formula & space group & theory & remark & energy of mixing from Be3Mg and Be3Ga in the P-6m2 structure [meV/atom] \\
\hline
Be9MgGa2 & P-62m, #189 & GGA-PBE & doubtful: it includes the strain energy of another functional's geometry & -48.64 \\